Computed values

Compound	Symmetry	Case	Theory	Remark	Result
InGaZnO4	P2/m, #10	tungsten incorporated on the indium sublattice, Ga and Zn ordered in rows, charge +3, on the In site with 6 O at 2.15 to 2.21 Å, atom: O with 1 W at 1.87 Å, 1 Zn at 2.15 Å and 2 In at 2.30 to 2.48 Å, 1.9 Å from the defect	DFT (r2SCAN)	-	ground-state Bader charge of O -1.18 e; change in O Bader charge relative to the perfect crystal 0.10 e
hydroxylated monoclinic ZrO2(001), with 7.5 bridging OH per nm²	-	O atom (in ClMoO2; bonded to Mo, and to Zr of the surface) of the adsorbed product of the step O-H* + MoO2Cl2 → O-MoO2Cl* + HCl, coverage 0.93 per nm²	r²SCAN on r²SCAN+rVV10 geometries	the product may have lower forms	ground-state Bader charge of O -0.94 e; Bader atomic charge q(O) in the core-hole final state, hole charge counted -0.63 e; adsorbate Bader electron gain in the core-hole state (overstates charge transfer) 0.37
low quartz (SiO2)	-	oxygen divacancy, charge +2	DFT (r2SCAN)	the vacancy's electrons may be shared out unevenly	Bader charge of one O atom 3.0 Å from the defect center -1.59 e; Si Bader charge (mean of 2 atoms, 3.7 Å from defect centre) 3.23 e; Bader charge of one O atom 4.3 Å from the defect center -1.65 e; Bader charge of one Si atom 4.8 Å from the defect center 2.97 e; Bader charge of one O atom 5.0 Å from the defect center -1.61 e; Bader charge of one O atom 5.1 Å from the defect center -1.61 e
monoclinic HfO2	P21/c	Pb on Hf's site, charge 0, atom: O with 3 Hf at 2.17 to 2.23 Å and 1 Pb at 2.18 Å, 2.2 Å from the defect	DFT (r2SCAN)	-	ground-state Bader charge of O -1.27 e; change in O Bader charge relative to the perfect crystal 0.08 e